Q: What does r2SCAN+rVV10 give for a short-circuited CoSi2(001)/Hf0.5Zr0.5O2(001)/CoSi2(001) capacitor with a ferroelectric Pca2_1 film and Si-terminated electrodes (thickness 16 cation planes, ordered alloy, CoSi2 (fluorite structure) strained to the film, abrupt single-domain model, P relative to cubic fluorite) (remark: this method missed its lab check; the electrode is strained by up to 5.1%; includes any change in the interface's bonding)?
A: The effective screening length is 0.001 Å.